DFT results

In4Te3 (Pnnm) by r²SCAN -> density 6.02 g/cm³, energy above competing phases 13 meV/atom, cohesive energy 2.74 eV/atom
awaruite (FeNi$_{3}$), elements: metals by r²SCAN -> energy of the cheapest swap of two unlike atoms 0.74 eV
Zr$_{6}$AlO (R$\bar{3}$), (3$\bar{2}$$\bar{1}$2) slab by r²SCAN (remark: on (3−2−12), next to Al and Zr) -> energy of H2's fragments side by side in r2SCAN -1.39 eV
Cd$_{2}$Sn$_{2}$Sb$_{3}$N (C2) by r2SCAN+rVV10 -> elongation of the equilibrium shape 1.02, flatness of the equilibrium shape 1.031, share of the equilibrium shape on its main form of face 26 %, mean surface energy of the equilibrium shape 0.55 J/m², formation energy of a 5 nm particle 0.201 eV per atom, sphericity of the equilibrium shape 0.94
Zn$_{15}$PdO$_{16}$ (P1), (10$\bar{1}$) slab by r²SCAN -> surface energy 1.04 J/m²
BaSn$_{2}$P$_{2}$ (R$\bar{3}$m) by r²SCAN -> net magnetic moment 0.00 μB per atom
HfPt$_{2}$ (Cmcm) by r²SCAN -> formation energy -1.11 eV per atom
monoclinic Ag2HgSnSeS3 (Cm, monoclinic), (001) surface by r²SCAN (remark: may be polar) -> surface energy 0.82 J/m²
Cu$_{16}$Zn$_{8}$Sn$_{7}$NbS$_{32}$ (Cm) by r2SCANh -> volume 19.8 Å³ per atom
CaYAlO$_{4}$ (R3m) by HSE -> theoretical band gap 5.14 eV
BaMg2V2O8 (I41/acd) by r2SCAN+U -> net magnetic moment 0.00 μB per atom
Mg$_{6}$Ni$_{16}$Ge$_{7}$ (Fm$\bar{3}$m), (111) slab, non-spin-polarized by r²SCAN -> surface energy 1.59 J/m²
HoThNi$_{2}$ (Amm2), (001) slab, sites: 2 by RPA, on RPBE's structures -> adsorption energy of CO in the RPA -1.81 eV
Hf$_{2}$CN (R$\bar{3}$m) by r²SCAN -> volume 12.0 Å³ per atom
LaTaSi (P4/nmm), (001) slab by r²SCAN (remark: on (001), C next to La, H to La and Si) -> barrier to splitting adsorbed CH4 in r2SCAN 1.02 eV, barrier to splitting gaseous CH4 in r2SCAN 0.902 eV, energy of CH4's fragments side by side in r2SCAN 0.16 eV, transition-state energy for splitting CH4 in r2SCAN 0.90 eV
Ba3Zn2Ga (C2/c), (130) surface by r²SCAN -> surface energy 0.49 J/m²